Computed values

Compound & Space group & Case & Method & Cleavage energy [J/m2] \\
\hline
ZrSe2I2 & C2/m, #12 & 2D sheet, 2 layers & rVV10 & 0.29 \\
CaS2O6 & R3, #146 & 2D sheet, 1 layer & rVV10 & 0.15 \\
W4MoS7Se3 & Cm & sheet, 1 layer & rVV10 & 0.44 \\
α-SnO & - & 2D sheet, 2 layers & rev-vdW-DF2 & 0.42 \\
TeAsCl & P6_3mc, #186 & 2D sheet, 2 layers & r²SCAN+D3(BJ) & 0.54 \\
PtSe4 & P21/c & sheet, 2 layers & r²SCAN+D3(BJ) & 0.44 \\
alpha-MgCl2 & - & 2D sheet, 4 layers & r²SCAN+D3(BJ) & 0.21 \\
Cu2Ca3O4Br2 & I4/mmm, #139 & 2D sheet, 1 layer & r²SCAN+D3(BJ)-ATM & 0.26 \\